MgCr(CO₃)₂ [P2₁/c, No. 14] by r2SCAN+U+rVV10 → density 3.40 g/cm³, energy above competing phases 79 meV/atom
BaLa₅Ga₃ [P1, No. 1] by r²SCAN → density 5.70 g/cm³, energy above competing phases 23 meV/atom, cohesive energy 3.83 eV/atom, states at Fermi level 0.81 per eV per atom
ZnPdF6 [R-3] by r²SCAN → density 4.91 g/cm³, energy above competing phases -78 meV/atom, cohesive energy 3.23 eV/atom; vs measured: density = 4.9 g/cm³ (LiSbF6 type, X-ray)
Ba₈Se₅S₂ [I4/mmm, No. 139] by SCAN → density 4.55 g/cm³, states at Fermi level 0.36 per eV per atom
Cr₂RuSb₆ [Pmn2₁, No. 31] by r2SCAN+rVV10 → density 7.72 g/cm³, energy above competing phases 13 meV/atom, cohesive energy 3.59 eV/atom, states at Fermi level 0.17 per eV per atom
Ba3Ni3As4 [P-62m] by r²SCAN → density 5.66 g/cm³, energy above competing phases 228 meV/atom, cohesive energy 3.84 eV/atom, states at Fermi level 0.28 per eV per atom
CaCu₃Ni₂W₂O₁₂ [Pn3̄, No. 201] by r²SCAN → density 7.32 g/cm³, energy above competing phases 45 meV/atom, cohesive energy 5.42 eV/atom
RbAgFeF₆ [Imma, No. 74] by r2SCAN+U → density 4.14 g/cm³